Calculations on MoPt3 (No. 221) (+1.5% biaxial strain in the (001) plane, other dimensions held) with PBEsol+SOC yield a magnetic moment of 0.43 μB per atom.

With r2SCAN, we obtain for RbNa2MnO4 (I-4) (on the lattice of RbNa2ReO4) a magnetic moment of 0.25 μB per atom.

Calculations on Sr2UCu2S5 (No. 12) (+1.5% shear strain between [001] and [010]) with PBEsol yield a magnetic moment of 0.20 μB per atom.

Calculations on Mg2In3MnS8 (No. 166) with HSE06 yield a magnetic moment of 0.29 μB per atom.